[r²SCAN] W_Ga with an additional H near the a-SiO2/a-InGaZnO4 interface, model 2, at a depth of 6.8 Å in amorphous InGaZnO4 from interface 1 (remark: one site in one model; includes a wider rearrangement of the stack; an unsure charge correction; not checked against measurements): DFT reaction energy of passivation against H2 molecules, EF at mid-gap in amorphous InGaZnO4 (negative values exothermic) = -1.99 eV